Compound; Symmetry; Method; Result
Ra3In2Bi4; C2/m, no. 12; r2SCAN+rVV10; "average net Bader charge per Ra atom 1.31 e; average net Bader charge per In atom 0.20 e; average net Bader charge per Bi atom -1.08 e"
ScFeAl4; Pmma, no. 51; r2SCAN; "average net Bader charge per Sc atom 1.47 e; average net Bader charge per Fe atom -4.49 e; average net Bader charge per Al atom 0.76 e"
gold(III) fluoride (AuF3); R-3c, no. 167; r2SCAN; "average net Bader charge per Au atom 1.68 e; average net Bader charge per F atom -0.56 e"
La2Co3Ni; R-3m; r2SCAN; "average net Bader charge per La atom 1.08 e; average net Bader charge per Co atom -0.49 e; average net Bader charge per Ni atom -0.69 e"
Cr4Rh2Ir3; C2/m, no. 12; r2SCAN; "average net Bader charge per Cr atom 0.91 e; average net Bader charge per Rh atom -0.53 e; average net Bader charge per Ir atom -0.86 e"
NbCuGe; I4/mmm, no. 139; r2SCAN; "average net Bader charge per Nb atom 1.00 e; average net Bader charge per Cu atom -0.13 e; average net Bader charge per Ge atom -0.87 e"
NbRh4In3; I4/mmm, no. 139; r2SCAN; "average net Bader charge per Nb atom 1.41 e; average net Bader charge per Rh atom -0.78 e; average net Bader charge per In atom 0.57 e"
La3Zn3In2; Cmcm, no. 63; r2SCAN; "average net Bader charge per La atom 1.29 e; average net Bader charge per Zn atom -0.73 e; average net Bader charge per In atom -0.84 e"
WMnRh2; P4/mmm, no. 123; r2SCAN; "average net Bader charge per W atom 0.74 e; average net Bader charge per Mn atom 0.66 e; average net Bader charge per Rh atom -0.70 e"
Ti10NiSb5; I422, no. 97; r2SCAN; "average net Bader charge per Ti atom 0.98 e; average net Bader charge per Ni atom -1.46 e; average net Bader charge per Sb atom -1.67 e"
Mg2Mn3O8; R-3m, no. 166; r2SCAN+U; "average net Bader charge per Mg atom 1.77 e; average net Bader charge per Mn atom 2.00 e; average net Bader charge per O atom -1.19 e"
Ba2NiPt4Sb3; P-4m2; r2SCAN; "average net Bader charge per Ba atom 1.31 e; average net Bader charge per Ni atom 0.24 e; average net Bader charge per Pt atom -0.97 e; average net Bader charge per Sb atom 0.34 e"